Calculated properties

Crystal, Symmetry, Case, Functional, Remark, Result
CdPt intermetallic, P-6m2, -, LDA, -, electronic density of states near the Fermi level (within about 0.2 eV) 0.542 states/eV per atom; avg. Fermi velocity v_F 6.796 10⁵ m/s
TiRuNiAl, P4mm, -, LDA, -, electronic density of states near the Fermi level (within about 0.2 eV) 0.369 states/eV per atom; avg. Fermi velocity v_F 3.893 10⁵ m/s
cubic rhenium(VI) oxide, -, under biaxial strain of +2.4% in the (001) plane, PBEsol, doubtful, electronic density of states near the Fermi level (within about 0.2 eV) 0.229 states/eV per atom
ZrP2 (zirconium diphosphide), P6/mmm, -, WC, -, electronic density of states near the Fermi level (within about 0.2 eV) 0.590 states/eV per atom; avg. Fermi velocity v_F 7.175 10⁵ m/s
Hf2Ge, I4/mcm, "+2.4% biaxial strain in the (001) plane, other dimensions held", PBEsol, "doubtful: the k-mesh, or the interpolation on it, may be too coarse", electronic density of states near the Fermi level (within about 0.2 eV) 0.361 states/eV per atom
MgGeAs2 (magnesium germanium diarsenide), R-3m, -, PBEsol, -, electronic density of states near the Fermi level (within about 0.2 eV) 0.539 states/eV per atom; avg. Fermi velocity v_F 6.462 10⁵ m/s
rock-salt scandium(III) nitride, Fm-3m, -, revPBE, -, electronic density of states near the Fermi level (within about 0.2 eV) 0.021 states/eV per atom
alpha-lanthanum carbide, -, at 8 GPa, PBE, -, electronic density of states near the Fermi level (within about 0.2 eV) 0.315 states/eV per atom; avg. Fermi velocity v_F 7.607 10⁵ m/s
NaSn, P4/mmm, on the lattice of NaBi, rev-vdW-DF2, "doubtful: the k-mesh, or the interpolation on it, may be too coarse", electronic density of states near the Fermi level (within about 0.2 eV) 0.513 states/eV per atom
TaWMo2 intermetallic, Fm-3m, -, PBE+SOC, -, electronic density of states near the Fermi level (within about 0.2 eV) 0.465 states/eV per atom; avg. Fermi velocity v_F 6.856 10⁵ m/s
NbW2 intermetallic, I4/mmm, -, LDA, -, electronic density of states near the Fermi level (within about 0.2 eV) 0.389 states/eV per atom; avg. Fermi velocity v_F 8.534 10⁵ m/s; orientationally averaged unscreened plasma frequency 7.313 eV; in-plane Drude plasma frequency 7.525 eV; intraband plasma frequency ω_p (E ∥ c) 6.870 eV; directionally averaged resistivity–mean free path product 8.967 10⁻¹⁶ Ω m²
Al3Ag intermetallic, P4/mmm, fixed Ru3Ag cell, PBEsol, doubtful, electronic density of states near the Fermi level (within about 0.2 eV) 0.296 states/eV per atom; avg. Fermi velocity v_F 9.562 10⁵ m/s